Within LAK ΔSCF on r²SCAN geometries, an O atom (neighbours Ga at 1.85 Å (which has 4 O), Zn at 1.99 Å (4 O), In at 2.10 Å (5 O); 2.66 Å from the defect) at an O vacancy (charge 0; the missing O was bonded to 1 In, 1 Ga and 2 Zn; nearest metals Ga at 1.5 Å, Zn at 1.5 Å, Zn at 2.3 Å, In at 2.7 Å and Ga at 3.4 Å) in amorphous 1:3:2 indium-gallium-zinc oxide (remark: not checked against measurements; a learned potential made the glass) is found to have an O 1s core-level binding energy shift relative to the O average in the defect-free film of -0.10 eV. Within r²SCAN on r²SCAN+rVV10 geometries, a slab model of the tetragonal Hf0.5Zr0.5O2 (101) surface (P42/nmc, free-standing, 5 cation layers) (indexed on a 3.6 × 3.6 × 5.2 Å cell, Hf and Zr in alternate planes, with 1 × (3 O replaced by 2 N) on each face per 45 Å² cell) (remark: not checked against measurements; it may have no barrier to the lower form; only metastable) is found to have an E_surf (mean of both faces, relative to the crystal and free NH3 and H2O at 0 K) of 3.09 J/m^2, an energy with respect to the bulk monoclinic (P21/c) phase and isolated NH3 and H2O molecules at 0 K of 984.2 meV per cation, a net energy cost per swap of 3 O in the bare film for 2 N, supplied by NH3 with loss of H2O (negative if downhill) of 5.110 eV and an absolute vacuum-level difference between the two surfaces of 0.35 eV. Within a collision-limit estimate on ωB97M(2)//PBE0-D3(BJ), the gas-phase reaction HfMeCl3 → HfMeCl2 + Cl (remark: not checked against measurements) is found to have a common logarithm of an upper bound on the high-pressure-limit rate constant in s⁻¹ at 200 °C of -39.9, a common logarithm of an upper bound on the high-pressure-limit rate constant in s⁻¹ at 300 °C of -29.8 and a common logarithm of an upper bound on the high-pressure-limit rate constant in s⁻¹ at 400 °C of -22.8. Within optB88-vdW//r²SCAN+rVV10, the reaction Si-H* + Mo(PhEt)2 → Si-Mo(PhEt)(PhEt·H)* (Mo(PhEt)2 = bis(ethylbenzene)molybdenum) on dimerized Si(100)-(2×1) surface saturated with one H atom per dimer atom (in-plane cell area 1.18 nm²) (remark: r2SCAN+rVV10 missed its lab check on barriers; a lower path may exist; an electron probably moves on adsorption; crowded by its periodic images; the saddle may be that of another motion) is found to have an activation energy from the adsorbed state of 1.38 eV.